Calculations on an interstitial Ga atom in Ta₂MgN₄ (Cmcm) with r2SCAN (remark: may include the filling of a band) yield a binding energy of a single interstitial Ga atom of -2.43 eV.

Calculations on an interstitial Ga atom in ZrHf₂N₂ (R3̄m) with r2SCAN yield a binding energy of a single interstitial Ga atom of -2.74 eV, a change in cell volume induced by one extra gallium atom of 17.6 Å^3 and a total magnetic moment of the cell with one extra Ga atom relative to the pristine cell of 0.00 Bohr magnetons.

Calculations on interstitial Ga in tetragonal WSi2 (I4/mmm) with r2SCAN (remark: with the framework broken) yield a binding energy of a single interstitial Ga atom of -6.38 eV.

Calculations on an interstitial Ga atom in Pt₅Ge (C2/m) with r2SCAN (remark: with one Ge atom pushed out of its site, with the framework broken) yield a binding energy of a single interstitial Ga atom of -0.50 eV.